Simulation summary

Compound & System & Functional & Remark & Thermodynamic threshold (T = 0 K) [eV] \\
\hline
reaction SiCl$_2$(NH$_2$)(g) + e⁻ → SiCl(NH$_2$)⁻(g) + Cl(g) & - & B2GP-PLYP-D3(BJ)//ωB97X-D3(BJ) & not checked against measurements & 2.55 \\
gas-phase dissociative electron attachment e⁻ + AlMe(iPr) → Al(iPr) + CH3⁻ & - & PBE0-D3(BJ)//ωB97X-D3(BJ) & not checked against measurements & 2.07 \\
gas-phase dissociative electron attachment e⁻ + MoO(Me-amd) → Mo(Me-amd) + O⁻ & Me-amd: N,N'-dimethylacetamidinato & CCSD(T)//ωB97X-D3(BJ) & not checked against measurements; some of this molecule's thresholds have a large triples correction & 5.89 \\
gas-phase dissociative electron attachment e⁻ + GeHMeCl → GeHCl + CH3⁻ & - & r2SCAN-D4//ωB97X-D3(BJ) & not checked against measurements & 1.90 \\
gas-phase dissociative ionization e⁻ + HfCpBr2 → HfBr2⁺ + Cp + 2 e⁻ & - & r2SCAN-D4//ωB97X-D3(BJ) & not checked against measurements & 11.95 \\
gas-phase TiCl(NH$_2$)⁺ production via e⁻ + TiCl(NH$_2$)$_2$ → TiCl(NH$_2$)⁺ + NH$_2$ + 2e⁻ & - & r2SCAN-D4//ωB97X-D3(BJ) & not checked against measurements & 11.11 \\
the gas-phase dissociative electron attachment e⁻ + Ta(NtBu)H2 → TaH2⁻ + NtBu & - & PBE0-D3(BJ)//ωB97X-D3(BJ) & not checked against measurements; a ground state's spin is unsure & 5.44 \\
dissociative electron attachment to gas-phase SnH$_2$Cl yielding H⁻ and SnHCl & - & CCSD(T)//ωB97X-D3(BJ) & not checked against measurements & 0.83 \\